Simulation summary

Q: What does r²SCAN+rVV10 give for Fm3̄m ZrB₁₂(100) covered by Fm3̄m ZrN(100)?
A: The work of separation is 2.65 J/m², the shortest distance across is 1.57 Å and the contact potential is -2.73 eV.

Q: What does r²SCAN+rVV10 give for P6₃mc GaN(112̄0) covered by P6/mmm ScB₂(112̄0) (remark: this method failed a lab check: work of separation)?
A: The work of separation is 2.94 J/m².